Computed values

formula; symmetry; system; theory; remark; result
Ti6BSb2; P-62m; Hf substituting for Ti (14-fold site), 1 in 18; DFT-r2SCAN; -; density of states within about 0.4 eV of the Fermi level 0.569 states/eV per atom
TiNbAlN; P-6m2; neutral Ti interstitial, 32-atom cell; DFT-r2SCAN; -; density of states within about 0.4 eV of the Fermi level 0.478 states/eV per atom
Sr2Mg3GaSn4; #115; neutral v_Sn defect (site 3 of 3), supercell size: 30 atoms; DFT-r2SCAN; -; density of states within about 0.4 eV of the Fermi level 0.340 states/eV per atom
W6Co3NiAl6; #174; -; SOGGA; -; density of states within about 0.4 eV of the Fermi level 0.750 states/eV per atom
FeIn2Se4; I-42m; Ag substituting for Fe, 1 in 5; r2SCAN+rVV10; -; "density of states within about 0.4 eV of the Fermi level 0.175 states/eV per atom; spin polarisation near the Fermi level -75.90 %; net spin moment of the cell 17 μB; largest spin moment on one atom 3.532 μB"
fcc Ni; -; Hf_Ni defect, substitution level 1/27; DFT-PBEsol; -; "density of states within about 0.4 eV of the Fermi level 1.478 states/eV per atom; spin polarisation near the Fermi level -54.18 %; largest spin moment on one atom 0.604 μB"
Ni2SnAs; #59; In_Sn defect, substitution level 1/8; rVV10; -; density of states within about 0.4 eV of the Fermi level 0.528 states/eV per atom
quadruple perovskite CaPd3V4O12; -; Ga_V defect, substitution level 1/8; DFT-r2SCAN; -; "density of states within about 0.4 eV of the Fermi level 0.407 states/eV per atom; spin polarisation near the Fermi level 68.43 %; net spin moment of the cell 6 μB; largest spin moment on one atom 0.898 μB"
Ti3Sn; #221; -; WC; -; density of states within about 0.4 eV of the Fermi level 1.514 states/eV per atom
V9W4; #166; neutral Va_W defect (15-fold site), supercell size: 52 atoms; r2SCAN+SOC; -; density of states within about 0.4 eV of the Fermi level 0.875 states/eV per atom
Ti3GaC; Cmmm; neutral C vacancy, 30-atom cell; HISS; -; density of states within about 0.4 eV of the Fermi level 0.489 states/eV per atom
Cr3Si-type V3Pt; -; -; DFT-HSE06; -; density of states within about 0.4 eV of the Fermi level 0.799 states/eV per atom
Ru6Pt; #12; neutral H_i defect, supercell size: 35 atoms; r2SCAN+SOC; -; density of states within about 0.4 eV of the Fermi level 0.953 states/eV per atom
BaPdN; #131; neutral H_i defect, supercell size: 24 atoms; DFT-r2SCAN; -; density of states within about 0.4 eV of the Fermi level 0.439 states/eV per atom
Rb2WClBr5; #107; neutral v_W defect, supercell size: 36 atoms; rMS-RPBEl; doubtful: a missing or small moment may come from starting with too little spin, or none; density of states within about 0.4 eV of the Fermi level 0.645 states/eV per atom
Sc5Si2Bi; #69; neutral Si_Bi defect, supercell size: 32 atoms; DFT-r2SCAN; -; density of states within about 0.4 eV of the Fermi level 1.071 states/eV per atom
Hf4S4SeTe3; P3m1; -; HSE06+D3(BJ); -; density of states within about 0.4 eV of the Fermi level 0.181 states/eV per atom
NbSi7C8; #115; -; GFN1-xTB (tight binding); -; density of states within about 0.4 eV of the Fermi level 0.331 states/eV per atom
Y6FeTe2; #189; Cl_Te defect, substitution level 1/6; DFT-PBEsol; -; "density of states within about 0.4 eV of the Fermi level 1.050 states/eV per atom; spin polarisation near the Fermi level -0.87 %; net spin moment of the cell 1.253 μB; largest spin moment on one atom 0.944 μB"
Cu3AsS4; #215; Si_Cu defect, substitution level 1/12; r2SCAN+SOC; -; density of states within about 0.4 eV of the Fermi level 0.366 states/eV per atom
Sc2TiB6; #162; Zr_Sc defect, substitution level 1/12; DFT-PBEsol; -; density of states within about 0.4 eV of the Fermi level 0.256 states/eV per atom
Rb2AcOsO6; Fm-3m; -; v2-sregTM; -; density of states within about 0.4 eV of the Fermi level 0.494 states/eV per atom
Ta8W; #139; -; DFT-HSE06; -; density of states within about 0.4 eV of the Fermi level 0.983 states/eV per atom
V2CuAu3; Pm; -; DFT-PBEsol; -; "density of states within about 0.4 eV of the Fermi level 1.032 states/eV per atom; spin polarisation near the Fermi level 46.73 %; largest spin moment on one atom 1.506 μB; energy of mixing from VAu2 and VCu2 in the Cmcm structure 7.077 meV/atom"